C4H4N4O2Zn in #14 by r2SCAN+rVV10 → formation energy relative to the convex hull 202 meV/atom, E_coh 4.78 eV/atom, mass density 2.32 g cm⁻³
Cu2NiSi in #119 by r2SCAN → Fermi-level DOS projected onto Cu 3d orbitals (per eV per Cu atom) 0.13, Fermi-level DOS projected onto Ni 3d orbitals (per eV per Ni atom) 0.53, Fermi-level DOS projected onto Si 3p orbitals (per eV per Si atom) 0.43
C18H20Cl6N2Si2 in #2 by r2SCAN+rVV10 → mean atoms-in-molecules (AIM) charge on N -1.66 e, mean atoms-in-molecules (AIM) charge on H 0.04 e, mean atoms-in-molecules (AIM) charge on Si 3.06 e, mean atoms-in-molecules (AIM) charge on C 0.06 e, mean atoms-in-molecules (AIM) charge on Cl -0.77 e
InWO4Cl in C2/m by r2SCAN → electron effective mass me* along the b direction 1.7 mₑ, electron effective mass along a direction 3° from [001] 3.0 mₑ, me* (3° from a*) 7.0 mₑ